Calculated properties

At the HSE06 level, the point defect Co_i in yttrium aluminum garnet (Y3Al5O12) (remark: this charge state isn't settled) shows a distance from the Co atom to its nearest neighbour, O (charge +3) of 1.71 Å, a distance from the Co atom to its nearest neighbour, O (charge +2) of 1.84 Å, a distance from the Co atom to its nearest neighbour, O (charge +1) of 1.84 Å and a distance from the Co atom to its nearest neighbour, O (charge 0) of 1.82 Å.

According to r2SCAN+rVV10, NH2 adsorbed on GaAs(110), with one OH on each top Ga and one H on each top As (coverage 0.74 per nm², intact) (remark: the surface is metastable, as it has a lower form; at best metastable, as a reacted form is lower in r2SCAN+rVV10; a bond of the surface opens) has a deformation energy of the surface of 1.38 eV, a deformation energy of the adsorbate of 0.03 eV, an interaction energy of the deformed adsorbate and surface of -2.51 eV, a nonlocal dispersion term of the adsorption energy of -0.15 eV, a zero-point energy change on adsorption of 0.20 eV and a highest harmonic wavenumber of the adsorbate of 3534 cm-1.

According to r2SCAN+rVV10, adsorbed WF6 on rutile GeO2(110) after fluorination to 5.6 terminal plus 5.6 bridging F per nm² (undissociated, 0.93 molecules/nm²) (remark: not checked against measurements; depends on the slab's thickness) has an adsorption energy (negative if bound) of -0.35 eV.

According to r2SCAN+rVV10//rev-vdW-DF2, F transfer from adsorbed SiFI2 to the Ni/Si-terminated NiSi(010) surface (unit cell with b < a < c) to give SiI2* and F* (remark: the same calculation in rev-vdW-DF2 missed its lab check; further bonds break past the saddle) has an activation barrier from the adsorbed reactant of 0.63 eV.

According to optB86b-vdW on r2SCAN geometries, diffusion of interstitial Ge in cubic HfC (hafnium carbide) [Fm-3m, cubic] (remark: not checked against measurements) has a migration barrier (in all three dimensions) of 3.03 eV, a solution energy at the highest saddle (against bulk Ge) of 9.67 eV, an energy of the true interstitial above the lowest form, where it takes a host atom's site of 1.23 eV and a migration barrier as a true interstitial, never resting on a host atom's site of 1.79 eV.

According to ωB97M-V/SMD//B3LYP-D4 with no outer waters and a literature proton hydration energy, the conversion of [Zr(C6H5O7)(OH)(H2O)4] to [Zr(C6H5O7)(OH)2(H2O)2]⁻ in water by H⁺ dissociation coupled with H2O elimination (ligand, in any protonation state: citrate) (remark: this method missed its lab check; the method's mean absolute error on like measurements is 4.1 log units) has a pKa at 25 °C of 1.3 and a standard Gibbs energy of reaction at 25 °C of 7.4 kJ/mol.

According to HISS, Au on Si's site next to interstitial Si in diamond cubic Si [Fd-3m] (net spin 1 μB at charge 0 and 0 μB at charge -1, in a metastable form at charge -1) (remark: it has rearranged away from the named sites; one charge is never the lowest (negative U)) has a mass-weighted displacement ΔQ between the charge states (0/-1) of 0.23 amu^½ Å and a largest displacement of an atom between the charge states (0/-1) of 0.01 Å.

At the PBEsol level, the band of the O-H stretch of OH bonded to three Al (one mode per cell) at the reacting site after the step O-H* + HfCl4 → O-HfCl3* + HCl on hydroxylated α-Al2O3(1-102), with 4.1 terminal OH and 4.1 bridging OH per nm² (1.2 nm² cell) (remark: not checked against measurements; the product may have lower forms) shows an infrared intensity (per cell, field normal to the surface) of 9.4 km/mol.

At the HSE06 level, the V_Be–Ga_Be complex in wurtzite BeO [P6_3mc, hexagonal] (at the lowest point of the migration energy curve) (remark: a rival form or path lies close; not checked against measurements) shows a relaxation volume (charge -1, Fermi level at the valence band top) of 10.9 Å³ and a relaxation volume (charge -1, Fermi level at the conduction band bottom) of 2.9 Å³.

At the G₀W₀@r2SCAN + r2SCAN relaxation energies level, the point defect B_i in cubic InAl3P4 (indium aluminum phosphide) [P-43m, cubic] (chemically ordered alloy) (remark: a lower state may be missing; a charge may not be stable; the host's gap may be too narrow; not converged with the cell's size; not checked against measurements) shows a transition level above valence band (+2/+1) of 0.49 eV.

According to r2SCAN with semicore states, an O atom (bonded to 3 Ga at 1.84 to 1.97 Å) (the higher in coupling of 2 such) in Ga2O3 in the amorphous state (defect-free, melt-quenched sample 7) (remark: such values missed their lab check; a learned potential made the glass) has a quadrupole coupling C_Q of ¹⁷O of 5.73 MHz.

According to r2SCAN+rVV10, one H2O molecule in borosilicate glass with four B to 15 Si (modelled as Si30B8O72) (at one cell's lowest site, centred 2.04 Å from the nearest atom of the undisturbed glass, closest contact O to B 1.63 Å) (remark: not checked against measurements; the glass is a bond-switching model) has a solution energy (from the free gas, negative if bound) of -0.85 eV and a zero-point correction to the solution energy of 0.16 eV.